Computed values

We ran PET-MAD-S 1.6 (machine-learned potential) on A15 Ta3Ge (Pm-3n) and found that its volume is 17.0 Å³/atom. When KAgBr₂ (P4/mmm, #123) (SL with (m, n) = (1, 1)) is calculated with PBEsol, the volume is 28.0 Å³/atom.